Calculated properties

Crystal; Symmetry; System; Theory; Remark; Substitutional energy [eV]
ordered In0.25Ga0.75As0.75Sb0.25; P3m1, #156; Ge incorporated on the Ga sublattice (next to 1 As and 3 Sb), on 1 of 12 sublattice sites; LDA; doubtful: it includes the strain energy of another functional's geometry; 0.90
orthorhombic perovskite ZnGeO3; -; Co incorporated on the Ge sublattice, on 1 of 8 sublattice sites; r2SCAN+rVV10; doubtful: the run may have ended in a false, metastable or unconverged electronic or spin state; 3.30
Ba2F2BrI; P4mm; Te substituting for Br, 1 in 4; PBEsol; -; 3.22
Al1 Ba1 F1 O4 Sr2; I4/mcm, #140; Y incorporated on the Sr sublattice, on 1 of 8 sublattice sites; PBEsol; -; 1.45
TiMo2TaSe8; Pmm2; Sb substituting for Mo (site 2 of 2), 1 in 8; r2SCAN; doubtful: it includes the strain energy of another functional's geometry; 2.76
AlB2-type YB2; -; vanadium incorporated on the Y sublattice, on 1 of 8 sublattice sites; PET-OMAD-S (machine-learned potential); -; 0.30
Bi3 O1 Se3; P6_3/m, #176; Cl incorporated on the O sublattice, on 1 of 4 sublattice sites; PBEsol; doubtful; 1.33
Ag2 Au1; Fddd, #70; Cu incorporated on the Au sublattice, on 1 of 8 sublattice sites; rev-vdW-DF2; doubtful: it includes the strain energy of another functional's geometry; 0.41
Si8 Ti7 V1; Pmmm, #47; Ta incorporated on the Ti sublattice (site 5 of 5), on 1 of 14 sublattice sites; PET-OMat-S (machine-learned potential); -; 0.72
Zr8C5N3; R-3m; S substituting for C (site 2 of 3), 1 in 10; r2SCAN+SOC; -; -0.04
stannite Cu2HgSnSe4; I-42m; Fe substituting for Sn, 1 in 4; r2SCAN+rVV10; doubtful: it includes the strain energy of another functional's geometry; 0.50
P2 W1; Cmc2_1, #36; Zn incorporated on the W sublattice, on 1 of 12 sublattice sites; PET-OMat-S (machine-learned potential); -; 2.36
Cr1 Ni4 Zr1; F-43m, #216; Nb incorporated on the Zr sublattice, on 1 of 4 sublattice sites; PBEsol; not the ground state; 0.77
tetragonal PbTiO3; P4mm, #99; Fe incorporated on the Pb sublattice, on 1 of 8 sublattice sites; PBEsol; doubtful; 1.76
BaSrGe2; Pmc21; La substituting for Ba, 1 in 8; vdW-DF2; doubtful: it includes the strain energy of another functional's geometry; -0.04
NbS; P-3m1; Ti substituting for Nb, 1 in 18; r2SCAN; -; -1.18
Ru3RhAl4; P4/mmm; Cd substituting for Al (next to 4 Rh and 4 Ru), 1 in 16; HSE06; -; 3.35
tavorite-type VPO4F; -; Fe incorporated on the vanadium sublattice, on 1 of 4 sublattice sites; HSE06; doubtful: it includes the strain energy of another functional's geometry; 4.37
Al1 Ba2; I4/mmm, #139; Zn incorporated on the Al sublattice, on 1 of 9 sublattice sites; PET-MAD-S 1.6 (machine-learned potential); -; -0.09
Ca1 S4 Sn3; Cmmm, #65; Br incorporated on the S sublattice (next to 2 Ca and 4 Sn), on 1 of 16 sublattice sites; LDA; -; 0.48
Hf2Zr2S3Se5; P1; P substituting for Se (site 4 of 5), 1 in 10; r2SCAN+D3(BJ); -; 2.24
ordered CdSe0.625Te0.375; Pm, #6; Sb incorporated on the Se sublattice (site 1 of 5), on 1 of 10 sublattice sites; r2SCAN; -; 2.32
Cd1 Se3 Te3 Zn5; Cm, #8; Au incorporated on the Zn sublattice (site 3 of 5), on 1 of 15 sublattice sites; PET-MAD-S 1.6 (machine-learned potential); -; 1.97
Al1 As6 In5; Pm, #6; Sn incorporated on the In sublattice (site 5 of 5), on 1 of 10 sublattice sites; LDA; doubtful: it includes the strain energy of another functional's geometry; 0.77